DFT results

Compound  Symmetry  Case  Functional  Total indium spin population [electrons]  Total nitrogen spin population [electrons]  Total oxygen spin population [electrons]
bixbyite indium(III) oxide  Ia-3, cubic  point defect N_O, 0 charge state, S = 1/2, symmetry close to C1  r²SCAN on HSE06 geometries  0.00  0.81  0.20